Simulation summary

At the r2SCAN meta-GGA level, Ca11Fe2N10 (Cm, #8) shows an average Ca Bader charge of 1.43 e, an average Fe Bader charge of 0.88 e and an average N Bader charge of -1.75 e.

At the r2SCAN+rVV10 level, Ra3PI2 (C2/m, #12) shows an average Ra Bader charge of 1.31 e, an average P Bader charge of -2.04 e and an average I Bader charge of -0.94 e.

According to r2SCAN+rVV10, C10H15CaNO9P2 (P-1, #2) has an average Ca Bader charge of 1.68 e, an average C Bader charge of 0.10 e, an average P Bader charge of 3.69 e, an average O Bader charge of -1.45 e, an average N Bader charge of -1.03 e and an average H Bader charge of 0.27 e.

At the r2SCAN meta-GGA level, Cs3Ca2H7 (I4/mmm) shows an average Cs Bader charge of 0.76 e, an average Ca Bader charge of 1.51 e and an average H Bader charge of -0.76 e.

At the r2SCAN+U level, Na2LiMnCl6 (P1) shows an average Na Bader charge of 0.89 e, an average Li Bader charge of 0.92 e, an average Mn Bader charge of 1.62 e and an average Cl Bader charge of -0.72 e.

According to r2SCAN meta-GGA, Sr3Ag3Au8 (Immm, #71) has an average Sr Bader charge of 1.48 e, an average Ag Bader charge of 0.01 e and an average Au Bader charge of -0.56 e.

At the r2SCAN+rVV10 level, KHg2Cl5 (Cmcm, #63) shows an average K Bader charge of 0.87 e, an average Hg Bader charge of 0.94 e and an average Cl Bader charge of -0.55 e.

At the r2SCAN meta-GGA level, Li2CoGeS4 (Pc, #7) shows an average Li Bader charge of 0.89 e, an average Co Bader charge of 0.96 e, an average Ge Bader charge of 1.44 e and an average S Bader charge of -1.04 e.

According to r2SCAN meta-GGA, BaEuAg2 (Pmn21, #31) has an average Ba Bader charge of 1.09 e, an average Eu Bader charge of 1.14 e and an average Ag Bader charge of -1.12 e.

According to r2SCAN meta-GGA, BaCaTaN3 (Cmcm, #63) has an average Ba Bader charge of 1.41 e, an average Ca Bader charge of 1.44 e, an average Ta Bader charge of 2.45 e and an average N Bader charge of -1.77 e.

According to r2SCAN meta-GGA, Ta2FeCoIr2Zn2 (P-4m2) has an average Ta Bader charge of 1.39 e, an average Fe Bader charge of -0.02 e, an average Co Bader charge of -0.17 e, an average Ir Bader charge of -1.59 e and an average Zn Bader charge of 0.29 e.

According to r2SCAN meta-GGA, Zr3AuIn2 (P4/mmm) has an average Zr Bader charge of 1.06 e, an average Au Bader charge of -1.43 e and an average In Bader charge of -0.88 e.